## 2×1-reconstructed Si(001) with all other surface sites terminated by H, reaction PCl3(g) → PCl2* + Cl* (dissociative adsorption) at the two atoms of one dimer (bare Si and bare Si), in-plane supercell area of 2.36 nm²
HSE06-D3(BJ)//r²SCAN+rVV10 results
remark: not checked against measurements
adsorption energy before reaction (negative if bound): -1.18 eV
reaction energy (from the separated reactants to the product): -3.38 eV

## bare Ge(100), with buckled dimers (p(2×2)), reaction SiH(NMe2)3 → SiH(NMe2)2* + NMe2* (dissociative adsorption), 1.28 nm² cell
HSE06-D3(BJ)//r²SCAN+rVV10 results
remark: not checked against measurements
adsorption energy before reaction (negative if bound): -1.64 eV
reaction energy (from the separated reactants to the product): -1.44 eV
reaction energy (from the separated reactants to the product, at the best site found): -1.76 eV

## amorphous SiO₂ with 4.1×10¹⁴ F atoms/cm², etch step (*O)2SiF2 + Cl2(g) → (*O)SiClF2 + *OCl (Cl2 breaking the Si-O back bond), initial first coordination shell of one Si: F at 1.56, 1.58 Å and O at 1.60, 1.61 Å, in-plane cell area 1.45 nm²
rev-vdW-DF2//r²SCAN+rVV10 results
remark: not checked against measurements; one patch of a glass that a learned potential made; one site of one small amorphous model; the surface is metastable, as it has a lower form
adsorption energy before reaction (negative if bound): -0.30 eV
reaction energy (from the separated reactants to the product): 1.29 eV
reaction energy (from the separated reactants to the product, at the best site found): 1.25 eV

## NH₂/NH-terminated β-Si₃N₄(0001) (6.0 and 6.0 nm⁻², respectively), reaction N-H* + Zr(MeCp)2Me(OMe) → N-Zr(MeCp)2(OMe)* + CH4 (first ligand exchange), in-plane supercell area of 1.50 nm²
HSE06-D3(BJ)//r²SCAN+rVV10 results
remark: not checked against measurements
adsorption energy before reaction (negative if bound): -0.85 eV
reaction energy (from the separated reactants to the separated products): -1.23 eV
reaction energy (from the separated reactants to the separated products, at the best site found): -1.52 eV
reaction energy (from the separated reactants to the adsorbed products, before desorption): -1.43 eV
desorption energy of the gaseous product: 0.20 eV

## bare monoclinic HfO₂(1̄11), reaction GaEt3 → GaEt2* + Et* (dissociative adsorption), A = 1.31 nm² per surface cell
r²SCAN+rVV10 results
remark: not checked against measurements
adsorption energy before reaction (negative if bound): -1.89 eV
reaction energy (from the separated reactants to the product): -1.41 eV
reaction energy (from the separated reactants to the product, at the best site found): -1.69 eV

## Si₀.₅Ge₀.₅(100) 2×1 with a single H bonded to each dimer atom, etch step (*Si)2(*SiH)GeF + HF(g) → (*Si)2GeF2 + *SiH2 (HF breaking the Ge-Si dimer bond), initial first coordination shell of one Ge: F at 1.76 Å and Si at 2.40, 2.41, 2.45 Å, in-plane cell area 1.22 nm²
ωB97M-V//r²SCAN+rVV10 results
remark: not checked against measurements; one random arrangement of the alloy
adsorption energy before reaction (negative if bound): -0.55 eV

## pristine NiAl(110) surface, etch step CHF3(g) → CHF (on 1 Ni) + 2 F (each on 1 Al) (CHF3 breaking its C-F bond), surface area of 0.92 nm² per cell
RPBE//r²SCAN+rVV10 results
remark: not checked against measurements
adsorption energy before reaction (negative if bound): 0.07 eV
reaction energy (from the separated reactants to the product): -0.60 eV

## fluorinated α-Al₂O₃(0001) with 15.3 F/nm², ligand transfer F* + CH3COCl → Cl* + CH3COF, which hands Cl to a top Al atom (originally bonded to 3 O and 3 F), surface area of 1.37 nm² per cell
ωB97M-V//r²SCAN+rVV10 results
remark: not checked against measurements
adsorption energy before reaction (negative if bound): -0.30 eV
reaction energy (from the separated reactants to the separated products, in the surface's lowest form found): 0.84 eV

## diamond(111):H at one monolayer, one H bonded to each outermost C atom, etch step (*C)3CH + CH3(g) → (*C)3C• + CH4(g) (CH3• taking H), simulation cell of 0.88 nm²
HSE06-D3(BJ)//r²SCAN+rVV10 with a CCSD(T) cluster correction results
remark: not checked against measurements
adsorption energy before reaction (negative if bound): -0.11 eV
reaction energy (from the separated reactants to the separated products): -0.16 eV
reaction energy (from the separated reactants to the adsorbed products, before desorption): -0.31 eV
desorption energy of the gaseous product: 0.14 eV

## hydroxylated monoclinic ZrO2(-111), with 4.5 bridging OH per nm², reaction O-Zr(OMe)3* + H2O → O-Zr(OH)(OMe)2* + MeOH (co-reactant's ligand exchange; following O-H* + Zr(OMe)4 → O-Zr(OMe)3* + MeOH; the grafted Zr is bonded to two O of the surface), 1.33 nm² cell
RPBE//r²SCAN+rVV10 results
remark: not checked against measurements
adsorption energy before reaction (negative if bound): -0.47 eV
reaction energy (from the separated reactants to the separated products): 0.10 eV
reaction energy (from the separated reactants to the separated products, at the best site found): -0.09 eV
reaction energy (from the separated reactants to the adsorbed products, before desorption): 0.04 eV
desorption energy of the gaseous product: 0.05 eV